{"formula": "amorphous SiO2 with 4.1 Si-CH3 per nm²", "case": "band of the symmetric C-H stretch of CH3 bonded to Si (6 modes per cell), 1.5 nm² cell", "xc": "rev-vdW-DF2", "remark": "one small patch, and a learned potential made the glass", "⟨d⟩ of the stretching bonds [Å]": 1.101}